Calculated properties

MACE-MPA-0 (machine-learned potential) run on HgZn3Se2Te2 (space group R3m, no. 160), +1% uniaxial strain parallel to [1-100] (remark: without LO-TO splitting) finished: maximum zone-center phonon frequency (no LO-TO splitting) = 202 cm⁻¹
HISS run on CsRb2NbSe3Te (space group Cm, no. 8), +3% uniaxial strain parallel to [010] finished: calculated minimum vertical band gap = 2.934 eV, strain-induced change in total energy = 1.439 meV atom⁻¹, uniaxial stress (+ tensile, − compressive) = 0.365 GPa